Calculated properties

| crystal | symmetry | theory | remark | energy relative to the composition-weighted average of SrOs₂O₆ and SrFe₂O₆ in their P3̄1m forms [meV atom⁻¹] |
|---|---|---|---|---|
| OsFeSrO₆ | P312, No. 149 | HSE | doubtful: it includes the strain energy of another functional's geometry | -102.0 |